First-principles data

[r²SCAN] amorphous InGaZnO₄ (a-InGaZnO₄), Zn atom (bonded to 5 O; 3.31 Å from the defect) at an O vacancy (charge +2; the missing O was bonded to 1 In, 1 Ga and 1 Zn; nearest metals Zn at 2.0 Å, Ga at 2.3 Å, In at 2.5 Å, Ga at 3.1 Å and Ga at 3.3 Å) (remark: such values missed their lab check; a learned potential made the glass): C_Q(⁶⁷Zn) = -21.5 MHz, asymmetry η_Q of the quadrupole coupling tensor = 0.27